At the RPBE level, GaAl (R-3m) shows a density of states within about 0.2 eV of the Fermi level of 0.391 states/eV per atom and a mean Fermi velocity of 14.28 10⁵ m/s.

At the DFT (PBE) level, the (100) surface of ZrNiSi2 (Pmn21) (3.9 Å film) (remark: doubtful) shows a density of states within about 0.2 eV of the Fermi level of 0.460 states/eV per atom.

According to optB86b-vdW, an atomically thin sheet of 2H-TaS2 (2-layer slab) has a density of states within about 0.2 eV of the Fermi level of 0.747 states/eV per atom.

At the DFT (LDA) level, the (100) surface of Mn2GaSi (Pmn21) (3.8 Å film) shows a density of states within about 0.2 eV of the Fermi level of 0.856 states/eV per atom, a spin polarisation near the Fermi level of -39.09 % and a largest spin moment on one atom of 2.830 μB.